Simulation summary

compound; case; functional; remark; core-level Ir 4f7/2 binding energy (from the Fermi level, calibrated to one measured line) [eV]; core-level Ir 4f7/2 binding-energy shift (relative to the substrate's own line) [eV]
pristine iridium (111) substrate; "surface Ir atom (bonded to 9 Ir, and to S of the adsorbate; 0.1 Å above the adsorbate-free surface's top heavy atom; one of 2 alike) beside reacted SOCl2 (split into OS (on Ir) and 2 × Cl (on Ir)), coverage 0.98 per nm²"; PBEsol ΔSCF on r2SCAN+rVV10 geometries; other products may be lower; 60.52; -0.29